Calculated properties

[PBEsol at r2SCAN's lattice] zinc-blende GaAs (No. 216), complex of a Si-for-As substitution and a H interstitial, charge 0, nearly C3v symmetry: bond length H-Si (at the defect, 64-site cell, one k-point) = 1.551 Å
[DFT-r2SCAN] diamond cubic Si (No. 227), substitutional Pd impurity, charge 0 (remark: such values missed their lab check; the ground state's spin is unsure; one k-point can split like atoms by about 0.3 eV; the frozen core may make Si's shifts 10 to 20% too large): initial-state Si 2p binding-energy shift from the perfect crystal (one atom 3.7 Å from the defect's centre, the lower in value of 2 sorts there) = -0.10 eV, initial-state Si 2p binding-energy shift from the perfect crystal (one atom 3.7 Å from the defect's centre, the higher in value of 2 sorts there) = 0.02 eV, initial-state Si 2p binding-energy shift from the perfect crystal (mean over 2 atoms 3.8 Å from the defect's centre) = 0.07 eV, initial-state Si 2p binding-energy shift from the perfect crystal (one atom 3.9 Å from the defect's centre) = 0.06 eV, initial-state Si 2p binding-energy shift from the perfect crystal (mean over 2 atoms 4.0 Å from the defect's centre, the 3rd highest in value of 3 sorts there) = -0.22 eV, initial-state Si 2p binding-energy shift from the perfect crystal (one atom 4.0 Å from the defect's centre, the 2nd highest in value of 3 sorts there) = -0.08 eV
[ωB97M-V//ωB97X-D3(BJ)] gas-phase dissociation GeMe3(SMe)⁺ → GeMe3⁺ + SMe (remark: not checked against measurements): dissociation energy at 0 K = 1.44 eV
[transition-state theory on r2SCAN+rVV10] pristine Co(0001), MoCl5 adsorbed on a full inhibitor layer of 3-hexyne (bound by hexyne → C6H9* + ½ H2; 3.4 per nm²), less one molecule per cell,, 1.47 nm² cell (remark: not checked against measurements; with estimated vibrations): Arrhenius activation energy of molecular desorption (400 °C) = 3.11 eV, log10 of the prefactor of molecular desorption in s⁻¹ (400 °C) = 17.9, log10 of the rate constant of molecular desorption in s⁻¹ (250 °C) = -12.1, log10 of the rate constant of molecular desorption in s⁻¹ (400 °C) = -5.3, log10 of the rate constant of molecular desorption in s⁻¹ (550 °C) = -1.1
[HSE06-D3//r2SCAN+rVV10] amorphous Si3N4 with 4.3 NH2 and 4.3 NH per nm², with adsorbed O3, coverage 0.86 per nm², intact (remark: not checked against measurements; one small patch, and a learned potential made the glass; the surface is metastable, as it has a lower form; at best metastable, as a reacted form is lower in r2SCAN+rVV10): adsorption energy (negative if bound) = -1.35 eV
[rev-vdW-DF2] pseudomorphic Pt on bare θ-TaN(0001), ending in Ta (remark: the same calculation in r2SCAN+rVV10 missed its lab check on wetting; the program warned about an electronic state): binding energy per atom of the first monolayer against free atoms (positive if bound) = 7.37 eV
[scalar-relativistic r2SCAN] an isolated pair of neutral C and Tl atoms, lowest electronic state found, classical scattering by the repulsive part of the potential, by centre-of-mass energy (remark: not checked against measurements): momentum-transfer cross section (at 100 eV) = 2.93 Å², momentum-transfer cross section (at 300 eV) = 1.73 Å², momentum-transfer cross section (at 1000 eV) = 0.870 Å², momentum-transfer cross section (at 3000 eV) = 0.403 Å²
[HSE06 + Boltzmann transport with a constant mean free path] Nb5GaSn2 (No. 140), r2SCAN structure (remark: the same calculation in r2SCAN missed its lab check): ordinary weak-field Hall coefficient at 295 K (negative if electron-like) (field along a) = 1.13 ×10⁻¹⁰ m³/C, ordinary weak-field Hall coefficient at 295 K (negative if electron-like) (field along c) = -7.03 ×10⁻¹⁰ m³/C, ordinary weak-field Hall coefficient at 295 K (negative if electron-like) (averaged over directions) = -1.59 ×10⁻¹⁰ m³/C
[ωB97X-D3(BJ)] product complex of the gas-phase protolysis NiCp2 + CH3OH → Ni(CH3O)Cp + CpH, triplet: Ni-C distance (bond that the reaction breaks) = 2.51 Å, Ni-C Mayer bond order (bond that the reaction breaks) = 0.38, H-O distance (bond that the reaction breaks) = 5.04 Å, H-O Mayer bond order (bond that the reaction breaks) = 0.00, Ni-O distance (bond that the reaction forms) = 1.81 Å, Ni-O Mayer bond order (bond that the reaction forms) = 0.89
[r2SCAN ΔSCF on r2SCAN+rVV10 geometries] clean NiAl(110), N atom (bonded to 2 C and Hf; one of 2 alike) of intact adsorbed Hf(NMe2)4, coverage 1.08 per nm² (remark: not checked against measurements; the hole is probably overscreened in this small cell): core-level N 1s binding-energy shift (relative to N bonded to 2 C and Hf in gaseous Hf(NMe2)4, after adding the adsorbate-free surface's work function) = -0.02 eV, final-state (screening) part of the N 1s shift (relative to N bonded to 2 C and Hf in gaseous Hf(NMe2)4, after adding the adsorbate-free surface's work function) = -1.57 eV
[LC-ωPBE-D3(BJ)/SMD//B3LYP-D4 with no outer waters] conversion of [Ti(OH)4(H2O)2] to [Ti(C7H5O2)(OH)3(H2O)2] in water with uptake of C7H6O2 and release of H2O, ligand, in any protonation state: benzoate (remark: not checked against measurements, and ωB97M-V/SMD's mean absolute error on binding constants is 8.1 log units): log10 of the equilibrium constant at 25 °C = 5.8
[B2GP-PLYP-D3(BJ)//ωB97X-D3(BJ)] electron-impact ion-pair formation from gas-phase TaO(OH)3 giving Ta(OH)3⁺ and O⁻ (remark: not checked against measurements): thermochemical threshold energy at 0 K = 13.04 eV
[harmonic transition-state theory on optB88-vdW//rev-vdW-DF2] reaction chain-C6* → CCCC* + C2* on Ru/Si-terminated CsCl-type RuSi(110), chain-C6: a chain of bare carbon atoms (remark: the same calculation in rev-vdW-DF2 missed its lab check on barriers; the surface itself rearranges; a much lower path may exist): log10 of the forward rate constant in s⁻¹ (200 °C) = -6.2, log10 of the forward rate constant in s⁻¹ (300 °C) = -3.0, log10 of the forward rate constant in s⁻¹ (400 °C) = -0.7, log10 of the backward rate constant in s⁻¹ (300 °C, per site at unit coverages) = 3.9
[DFT-HSE06] regular Si-Si bond with added N near the interface of nitrided SiO2 on Si(001), 1.2 Å into the Si from interface 1 (remark: one site in one model; this method missed its lab check): transition level above valence band of Si (0/-1) = 0.25 eV
[B2GP-PLYP-D3(BJ)//ωB97X-D3(BJ)] the gas-phase dissociation Fe(CO)2(NO) → Fe(CO)(NO) + CO (remark: not checked against measurements): bond dissociation energy at 0 K = 1.41 eV
[RPBE//r2SCAN+rVV10] Nb(110) with 3.3 F/nm² on the terrace, etch step *NbF4 + *F → NbF5(g) (the Nb is an adatom, and takes F from the terrace), 1.23 nm² cell (remark: not checked against measurements; no saddle was found): activation barrier = 1.88 eV
[scalar-relativistic r2SCAN] isolated neutral Rb–In diatomic system, lowest electronic state found, positive if the In end is positive: dipole moment (0.7 Å apart) = -5.26 D, dipole moment (0.8 Å apart) = -4.82 D, dipole moment (0.9 Å apart) = -4.85 D, dipole moment (1 Å apart) = -5.23 D, dipole moment (1.1 Å apart) = -5.74 D, dipole moment (1.2 Å apart) = -6.26 D
[r2SCAN+rVV10] amorphous form of GaF3, reaction Ga* + 3 F* + HCl(g) → Ga vacancy + GaF2Cl(g) + HF(g) at a top Ga atom (originally bonded to 5 F), 1.39 nm² cell (remark: this method missed its lab check on which materials etch; one site of one small amorphous model): overall reaction energy per atom removed = 2.69 eV
[rev-vdW-DF2] H2 adsorbed on Al/Sc-terminated Al3Sc(111) precovered with 13.8 N per nm², 1.16 nm² cell (remark: the surface itself rearranges; the layer rearranges into a lower form than its reference; the layer is metastable): work function change on adsorption = -0.02 eV, highest harmonic wavenumber of the adsorbate = 4257 cm-1
[DFT-PBEsol] magnesium-doped TiO2 anatase (2 Mg in place of titanium and 2 vacant oxygen sites in 8 formula units), lowest arrangement found, stress-free, space group P21, the ideal anatase cell's axes a ≤ b (remark: the same calculation in PBEsol on the r2SCAN+rVV10 structure missed its lab check; the anatase cell is probably only metastable; the anatase cell is partly reconstructed): optical permittivity along a = 4.85, optical permittivity along b = 4.84, optical permittivity along c = 5.03
[r2SCAN-D4//ωB97X-D3(BJ)] formation of the CO⁺/Mo(CO)3(OH2)⁻ ion pair in electron collisions with free Mo(CO)4(OH2) molecules (remark: not checked against measurements): thermochemical threshold energy at 0 K = 14.49 eV
[DFT-HSE06] V_O defect in the vicinity of the polar-face 4H-SiC/nitrided SiO2 interface, 5.4 Å into the amorphous SiO2 from interface 2, the C face, (000-1), of 4H-SiC against nitrided SiO2, at a site bonded to 2 Si (remark: one site in one model; a metastable level; a lower state of another sort isn't counted; this method missed its lab check; includes rebonding): vertical level above valence band of 4H-SiC (charge +1 to 0) = 3.64 eV, relaxation energy after the vertical transition (charge +1 to 0) = 3.18 eV, mass-weighted displacement ΔQ between the charge states (+1/0) = 7.9 amu^½ Å
[r2SCAN+rVV10] siloxane-bridged α-quartz SiO2(0001) with 7.0 HF/nm² adsorbed on the bare surface, 1.44 nm² cell (remark: a rebuilt layer, which a real surface needn't reach): mean Bader charge before the modification (lifted surface Si bonded to 2 F of the added atoms) = 3.35 e, mean Bader charge after the modification (lifted surface Si bonded to 2 F of the added atoms) = 3.38 e, mean length of the intact back bonds to O before the modification (lifted surface Si bonded to 2 F of the added atoms) = 1.604 Å, mean length of the intact back bonds to O after the modification (lifted surface Si bonded to 2 F of the added atoms) = 1.598 Å
[r2SCAN+rVV10] MeCHO adsorbed on bare monoclinic WO3(001), coverage 0.92 per nm², intact: adsorption energy (negative if bound) = -1.31 eV